Computed values

According to optB88-vdW//r²SCAN+rVV10, the reaction HfCp(OMe)3 → C8H13HfO3* + H* (by C-H scission; HfCp(OMe)3 = (cyclopentadienyl)trimethoxohafnium) at a full inhibitor layer of acetylacetone (enol) (bound by Hacac → C5H7O2* + ½ H2; 2.7 per nm²), less one molecule per cell, on bare tungsten(110) (in-plane cell area 1.48 nm²) (remark: not checked against measurements; other bonds change too) has a ΔE_rxn (separated reactants → adsorbed products) of -2.60 eV. According to r²SCAN+rVV10, the etch step *RuO2F + *F → RuO2F2(g) (the Ru is an adatom, and takes F from the terrace) on Ru(0001) bearing 1.0 terrace F per nm² (1.01 nm² slab cell) (remark: not checked against measurements) has a ΔEr for forming the separated products of 5.51 eV. At the rev-vdW-DF2 level, the reaction Hf(CH2)* → Hf* + CH2* on Hf/N-terminated HfN(100) (remark: this method puts whole depositions too far uphill; the program warned about an electronic state) shows a reaction energy E_rxn, non-interacting separate adsorbates of 1.53 eV. According to HSE06-D3(BJ)//r²SCAN+rVV10 with a CCSD(T) cluster correction, the etch step (*O)3SiF + ClF3(g) → (*O)2SiF2 + *OClF2 (ClF3 breaking the Si-O back bond) on (101) surface of α-cristobalite SiO2 with 4.9 fluorine atoms per square nanometer (A_cell = 1.63 nm²) (remark: not checked against measurements; other bonds change too) has an E(product) − E(separated reactants) of 0.39 eV. According to RPBE//rev-vdW-DF2, the CHCHCH2O + O → CCHCH2O + OH reaction with all species adsorbed on Co(0001) (remark: not checked against measurements) has a reaction energy E_rxn, non-interacting separate adsorbates of 0.02 eV. At the optB88-vdW//rev-vdW-DF2 level, the reaction Ti(CH3CH(CH3)O)2(NH)* → Ti(CH3CH(CH3)O)(NH)* + CH3CH(CH3)O* on N/Ti-terminated TiN(100) (remark: this method puts whole depositions too far uphill) shows a reaction energy E_rxn, non-interacting separate adsorbates of 1.13 eV. According to optB88-vdW//rev-vdW-DF2, the reaction H2* + Br* → HBr* + H* on Si-terminated C49-TiSi2(021) (axes a < c < b) (remark: not checked against measurements) has a reaction energy E_rxn, non-interacting separate adsorbates of 0.99 eV. According to RPBE//rev-vdW-DF2, the reaction CH3CHCH* → CH3CCH* + H* on Si-terminated CoSi2(111) (remark: not checked against measurements) has a reaction energy E_rxn, non-interacting separate adsorbates of -0.02 eV. According to r²SCAN+rVV10//rev-vdW-DF2, the reaction of adsorbed cyclo[CCCH2CHCCHCH2CH] with adsorbed O to adsorbed cyclo[CCCH2CHCCCH2CH] and OH on Ir(111) (remark: not checked against measurements) has a reaction energy E_rxn, non-interacting separate adsorbates of 0.07 eV. According to r²SCAN+rVV10//rev-vdW-DF2, the surface reaction NH3* + O* ⟶ NH2* + OH* on the Ni/Si-terminated NiSi(111) slab (remark: not checked against measurements) has a reaction energy E_rxn, non-interacting separate adsorbates of 0.03 eV. At the r²SCAN+rVV10 level, the reaction Si-C + H2 → Si-H + H-C of one molecule with one Si-C bond in amorphous SiCN:H dielectric whose H atomic fraction is 39% (represented by Si36N22C28H54) (scission of one typical 1.92 Å bond, first shell of attacked Si: 2 N + 2 C, of departing C: 4 Si, Si–C–Si angles involving this bond 98°, 106° and 108°) (remark: this method missed its lab check on reaction energies; the glass is a bond-switching model) shows a ΔEr with respect to the isolated gas molecule and the empty glass host (exothermic if < 0) of 1.22 eV. At the rev-vdW-DF2//r²SCAN+rVV10 level, the reaction C4H10N* + H2 → BuNH2 + H* at a full inhibitor layer of butylamine (bound by BuNH2 → C4H10N* + ½ H2; 6.1 per nm²) on bare copper(111) (in-plane cell area 1.48 nm²) (remark: r2SCAN+rVV10 missed its lab check on layers' densities and losses) shows a ΔE_rxn (separated reactants → adsorbed products) of -0.61 eV, a ΔE, separated reactants → separated products of 0.19 eV, an overall energy change from isolated reactants to isolated products (with annealing of the surface) of 0.11 eV and an energy of desorption of the volatile product of 0.80 eV. According to rev-vdW-DF2, the surface reaction HCOOH_ads → COOH_ads + H_ads on Mo(110) with 10.7 × 10¹⁴ cm⁻² of preadsorbed O (slab cell with a surface area of 1.12 nm²) (remark: not checked against measurements; the layer rearranges into a lower form than its reference; the layer has a lower arrangement that the search missed) has a reaction energy E_rxn, non-interacting separate adsorbates of -0.67 eV. According to HSE06-D3(BJ)//r²SCAN+rVV10, the reaction Si-H* + SiH3(NiPr2) → Si-SiH3* + HNiPr2 (ligand exchange on a hydrogen-ended surface) on Si0.5Ge0.5(100)-(2×1), with one H on each dimer atom (1.22 nm² cell) (remark: not checked against measurements; one random arrangement of the alloy; the by-product is still bonded) has an energy of reaction from isolated reactants to adsorbed products, before any product desorbs of -0.26 eV and an energy required to desorb the gaseous product of 0.07 eV. According to RPBE//r²SCAN+rVV10, the reaction H* + Cl* → HCl(g) (recombinative desorption) at the two atoms of one dimer (Ge-H and Sn-Cl) on otherwise uncovered germanium (001) surface with 2×1 periodicity (in-plane supercell area 2.56 nm²) (remark: not checked against measurements; the reference surface relaxed to a lower form) has a ΔE to the non-interacting products (reaction energy) of 1.14 eV, an energy change of reaction up to the adsorbed products of 1.24 eV and an energy required to desorb the gaseous product of -0.10 eV. According to optB88-vdW//rev-vdW-DF2, the elementary step Al(C2H5)2* + ScBr3* → Al(C2H5)2Br* + ScBr2* on Al/Sc-terminated Al3Sc(111) (remark: this method puts whole depositions too far uphill) has a reaction energy E_rxn, non-interacting separate adsorbates of 0.81 eV. According to r²SCAN+rVV10//rev-vdW-DF2, acac ligand loss from AlH2(acac)* to give AlH2* and acac* on NiAl(110) with Al/Ni termination (acac: acetylacetonate) (remark: this method puts whole depositions too far uphill) has a reaction energy E_rxn, non-interacting separate adsorbates of 1.26 eV. At the RPBE//rev-vdW-DF2 level, the reaction NiCl* → Ni* + Cl* on Ni(111) (remark: this method puts whole depositions too far uphill) shows a reaction energy E_rxn, non-interacting separate adsorbates of 0.12 eV. At the rev-vdW-DF2 level, the reaction cyclo[CH2CH2CHCHCH2CHCHCH]* → cyclo[CH2CHCHCHCH2CHCHCH]* + H* on Rh(111) (remark: not checked against measurements) shows a reaction energy E_rxn, non-interacting separate adsorbates of -0.43 eV. At the optB88-vdW//rev-vdW-DF2 level, the reaction CH3NH2* → CH2NH2* + H* on Ru/Si-terminated CsCl-type RuSi(110) (remark: not checked against measurements) shows a reaction energy E_rxn, non-interacting separate adsorbates of 0.61 eV. According to rev-vdW-DF2//r²SCAN+rVV10, the reaction WF6 → WF5* + F* at a full inhibitor layer of acetic acid (bound by AcOH + OH* → C2H3O2* + H2O; 5.4 per nm²) on amorphous Al2O3 surface with an OH density of 7.2 nm⁻² (in-plane cell area 1.11 nm²) (remark: not checked against measurements; one patch of a glass that a learned potential made; other bonds change too; the reference layer relaxed to a lower form; the slab has a lower form) has a ΔE_rxn (separated reactants → adsorbed products) of 0.47 eV. At the optB88-vdW//rev-vdW-DF2 level, the reaction CH2NH* → CH2* + NH* on Si-terminated MnP-type RhSi(011) (axes b < a < c) (remark: not checked against measurements) shows a reaction energy E_rxn, non-interacting separate adsorbates of 0.62 eV. According to optB88-vdW//r²SCAN+rVV10, the reaction [C6H6N]* + HfCl4 → Cl* + [C6H6N]HfCl3 at a full inhibitor layer of aniline (bound by aniline + OH* → C6H6N* + H2O; 2.7 per nm²), less one molecule per cell, on amorphous TiO2 surface with an OH density of 4.1 nm⁻² (in-plane cell area 1.46 nm²) (remark: not checked against measurements; in the adsorbed product the ligand only bridges to the surface; one patch of a glass that a learned potential made) has a ΔE_rxn (separated reactants → adsorbed products) of -1.34 eV. According to rev-vdW-DF2 on r²SCAN+rVV10 geometries, the reaction Si-H + HF → Si-F + H2 of one molecule with one Si-H bond in hydrogenated amorphous silicon-carbon alloy (a-SiC:H) with 42 at.% H (model composition Si40C44H60) (a single 1.48 Å bond taken as typical, Si under attack has 1 Si–H and 3 Si–C bonds, leaving H is bonded to 1 Si) (remark: the same calculation in r2SCAN+rVV10 missed its lab check on reaction energies; the glass is a bond-switching model) has a reaction energy ΔE (from the isolated molecule and bare glass, byproduct released as gas, negative if favorable) of -1.17 eV.